Calculated properties

[PBEsol on HSE06 geometries] C [Fd-3m], Ge on C's site next to interstitial C, charge +1, spin 1/2, about C1 symmetry, nucleus: C with 3 C at 1.30 to 1.39 Å, part of the defect, 1.3 Å from the atom with the most spin: isotropic ¹³C hyperfine coupling constant = 10.3 MHz, ¹³C anisotropic hyperfine parameter b (A∥ = a + 2b) = 30.1 MHz, ∫(ρ↑ − ρ↓) dV over the atom's Voronoi cell = 0.250 electrons
[DFT (r2SCAN)] monoclinic HfO2 [P21/c], Sn on Hf's site next to W on Hf's site, charge +2 (remark: such values missed their lab check): initial-state chemical shift of the oxygen 1s binding energy, referenced to the perfect lattice, for the atom with the higher value of 2 distinct kinds lying 3.0 Å from the centre of the defect = 1.29 eV, ΔE_B(O 1s) w.r.t. perfect bulk (initial-state approx., 1 atom, 3.1 Å from defect center) = 0.79 eV, ΔE_B(O 1s) w.r.t. perfect bulk (initial-state approx., 1 atom, 3.2 Å from defect center) = 0.43 eV, ΔE_B(O 1s) w.r.t. perfect bulk (initial-state approx., 1 atom, 3.7 Å from defect center) = 1.19 eV, ΔE_B(O 1s) w.r.t. perfect bulk (initial-state approx., 1 atom, 3.8 Å from defect center) = 0.46 eV
[RPBE on r2SCAN geometries] dititanium nitride (Ti2N) [P4_2/mnm], gallium-on-titanium substitution (GaTi) (remark: not checked against measurements): Ga impurity formation energy, referenced to bulk Ga and bulk Ti = 3.00 eV
[rev-vdW-DF2//r2SCAN+rVV10] amorphous SiO2 with 4.1 OH/nm², reaction O-H* + O-TiBr3* → (O)2TiBr2* + HBr (later ligand exchange; following O-H* + TiBr4 → O-TiBr3* + HBr; the grafted Ti is bonded to one O and one OH of the surface), 1.45 nm² cell (remark: not checked against measurements; one patch of a glass that a learned potential made): energy change of reaction, final state = separated products = 0.44 eV, ΔE_rxn (adsorbed products, before desorption) = 0.13 eV, E_des of the gaseous product = 0.32 eV
[DFT (r2SCAN)] yttrium volume diffusion in crystalline fcc iridium (remark: this method missed its lab check): relative energy of substitutional Y, referenced to the most stable Y state there = 0.00 eV, relative stability of the Y_Ir–V_Ir pair (energy above the most stable Y state there) = 1.20 eV
[DD-r2SCAN] zinc-blende SiGe, pair made of a phosphorus-on-silicon substitution and a vacancy on the germanium sublattice (PSi–VGe), an ordered alloy, net spin 1 μB at charge 0 and 0 μB at charge -1 (remark: the same atoms are lower as another defect; a lower electronic state was found; other motions may carry the capture; such barriers missed their lab check, and real ones can be far lower): nonradiative electron capture barrier in the Marcus approximation, charge state 0 before capture = 0.11 eV
[r2SCAN ΔSCF on HSE06 geometries] amorphous Al2O3 on amorphous InGa3Zn2O8, In atom (bonded to 6 O at 2.06 to 2.43 Å; 2.4 Å from the defect's centre; 5.3 Å into the amorphous InGa3Zn2O8 from the other interface) at an O vacancy (charge +2; 6.5 Å into the amorphous InGa3Zn2O8 from the interface) in a stack (remark: atoms' shifts narrowly missed their lab check; one small model of the interface; includes a wider rearrangement of the stack; atoms move off their sites): In 3d chemical shift from the average binding energy in the bulk-like region of the amorphous InGa3Zn2O8 in the absence of the defect = 0.56 eV
[DFT (PBEsol)] Pb adatom on Pd(100) (remark: the same calculation in r2SCAN+rVV10 missed its lab check on metal adatoms): E_b of the adatom relative to the free atom (negative = bound) = -5.280 eV